Calculated properties

Within LDA, Li$_2$Mg$_2$AsP in P$\bar{4}$m2 ((1+1) SL) is found to have a hole mass (harmonic mean over directions) of 0.326 m_e, a shear modulus (Hill average) of 42.37 GPa, a Young's modulus (Hill average) of 101.5 GPa, a Poisson's ratio (Hill average) of 0.197, a longitudinal speed of sound in a polycrystal of 6.581 km/s and a transverse speed of sound in a polycrystal of 4.042 km/s.